{"formula": "LiPd5Tl2", "sg": "I4/mmm", "xc": "DFT (r2SCAN)", "Pd 4d partial density of states at the Fermi level per eV per Pd atom": 0.31, "Tl 6s partial density of states at the Fermi level per eV per Tl atom": 0.16, "Tl 6p partial density of states at the Fermi level per eV per Tl atom": 0.27}